First-principles data

With HSE06, we obtain for NaLa2AgTe4 (space group P2/m) a mean distance from the Ag site to its 6 nearest neighbours of 3.181 Å.
With LDA, we obtain for GeSbTe₃ (space group R3m, No. 160) a density of states within about 0.2 eV of the Fermi level of 0.558 states/eV per atom.
With MS1, we obtain for Al₂As₃B₂N (space group C2, No. 5) a formation energy of -0.27 eV per atom.
With r2SCAN, we obtain for CaZn4S4Se (space group R3m) a volume of 22.1 Å³ per atom.